Computed values

Q: What does PBEsol give for cubic indium oxide (biaxial ε$_{∥}$ = +0.75%, (111) plane)?
A: The strain energy E$_{s}$ is 1.008 meV per atom and the mean in-plane stress σ$_{∥}$ (positive = tensile) is 1.781 GPa.

Q: What does PET-OMat-S (machine-learned potential) give for monoclinic MnCdSe$_{2}$ (space group Cm) (biaxial ε$_{∥}$ = -0.8%, (001) plane)?
A: The strain energy E$_{s}$ is 0.857 meV per atom and the mean in-plane stress σ$_{∥}$ (positive = tensile) is -0.627 GPa.

Task: estimate the SevenNet-0 (machine-learned potential) result for Ca5P8 (space group C2/m) (-1% biaxial strain in the (001) plane).
Answer: strain energy E$_{s}$ 1.296 meV per atom and mean in-plane stress σ$_{∥}$ (positive = tensile) -0.921 GPa

Q: What does rev-vdW-DF2 give for tetradymite (Bi$_{2}$Te$_{2}$S) (space group R$\bar{3}$m) (+2.25% [1$\bar{1}$00]/[0001] shear strain)?
A: The strain energy E$_{s}$ is 0.943 meV per atom and the shear component of the stress tensor is 0.405 GPa.

Q: What does MACE-MPA-0 (machine-learned potential) give for rhombohedral strontium zinc oxide (SrZnO$_{2}$) (space group R$\bar{3}$m) (biaxial ε$_{∥}$ = -1%, (10$\bar{1}$0) plane)?
A: The strain energy E$_{s}$ is 1.624 meV per atom and the mean in-plane stress σ$_{∥}$ (positive = tensile) is -1.341 GPa.

Task: estimate the r2SCAN result for orthorhombic CuCoRu$_{2}$W$_{4}$ (space group Amm2) ([001] axis strained uniaxially by -1%) (remark: doubtful).
Answer: strain energy E$_{s}$ 1.535 meV per atom

Task: estimate the MACE-MPA-0 (machine-learned potential) result for rhombohedral RuCa$_{4}$O$_{6}$ (space group R$\bar{3}$c) ([0001] axis strained uniaxially by -1.6%).
Answer: strain energy E$_{s}$ 2.100 meV per atom and stress along the uniaxial loading direction (positive for tension) -3.230 GPa

Task: estimate the PBEsol result for Nb2Co (space group P-3m1) (-3% biaxial strain in the (0001) plane).
Answer: strain energy E$_{s}$ 25.11 meV per atom and mean in-plane stress σ$_{∥}$ (positive = tensile) -8.761 GPa

Q: What does CHGNet 0.3.0 (machine-learned potential) give for wurtzite-stannite Cu$_{2}$MgSiSe$_{4}$ ([010] axis strained uniaxially by -1%)?
A: The strain energy E$_{s}$ is 0.187 meV per atom and the stress along the uniaxial loading direction (positive for tension) is -0.271 GPa.

Q: What does MEAM (force field) give for trigonal CoFe$_{2}$ (space group P$\bar{3}$m1) (biaxial ε$_{∥}$ = +2.4%, (0001) plane)?
A: The strain energy E$_{s}$ is 16.64 meV per atom and the mean in-plane stress σ$_{∥}$ (positive = tensile) is 9.185 GPa.

Q: What does PBEsol give for 4H-zinc sulfide (space group P6$_{3}$mc) ([1$\bar{1}$00] axis strained uniaxially by -3%)?
A: The strain energy E$_{s}$ is 5.547 meV per atom and the stress along the uniaxial loading direction (positive for tension) is -2.778 GPa.

Task: estimate the PET-MAD-S 1.6 (machine-learned potential) result for C40 chromium disilicide (space group P6$_{2}$22) ([11$\bar{2}$0] axis strained uniaxially by -1%).
Answer: strain energy E$_{s}$ 1.367 meV per atom and stress along the uniaxial loading direction (positive for tension) -3.775 GPa

Q: What does PBEsol give for trigonal ZrVCrN$_{3}$ (space group P3m1) (biaxial ε$_{∥}$ = +0.75%, (0001) plane)?
A: The strain energy E$_{s}$ is 1.512 meV per atom and the mean in-plane stress σ$_{∥}$ (positive = tensile) is 3.635 GPa.

Q: What does SevenNet-0 (machine-learned potential) give for Sn2GePb (space group I-42d) (-0.75% uniaxial strain along [001])?
A: The strain energy E$_{s}$ is 0.108 meV per atom and the stress along the uniaxial loading direction (positive for tension) is -0.131 GPa.

Q: What does r2SCAN give for monoclinic CdSnMg$_{2}$Se$_{4}$ (space group C2/m) (+1.5% biaxial strain parallel to (010), zero out-of-plane strain)?
A: The strain energy E$_{s}$ is 4.391 meV per atom and the mean in-plane stress σ$_{∥}$ (positive = tensile) is 2.090 GPa.

Task: estimate the rev-vdW-DF2 result for monoclinic ReSnNb$_{2}$Se$_{8}$ (space group Cm) (ε = +2.25% along [010], all other strain components zero).
Answer: strain energy E$_{s}$ 3.771 meV per atom and stress along the uniaxial loading direction (positive for tension) 2.506 GPa